Calculated properties

Compound  Case  Functional  Remark  Bond length N-H [Å]  Bond length N-Si [Å]  Hydrogen-bond length from H to its acceptor (accepted from O) [Å]  Hydrogen-bond length from H to its acceptor (donated to O) [Å]  Height above the adsorbate-free surface's top heavy atom [Å]
a-HfO2 functionalized with OH at 6.7 groups/nm²  N atom (in a molecule with no bond to the surface; bonded to H and 2 Si; accepting an H bond from O, donating an H bond to O) of intact adsorbed SiMe3(NHSiMe3), coverage 0.84 per nm²  r²SCAN+rVV10  one small patch, and a learned potential made the glass  1.02  1.75  1.88  2.29  0.7